DFT results

formula & symmetry & case & theory & softest optical mode frequency at q = 0 (negative if unstable) [cm⁻¹] \\
\hline
PbSe2 & Pa-3 & +1.2% biaxial strain in the (111) plane & hybrid DFT (HSE06) & 14.93 \\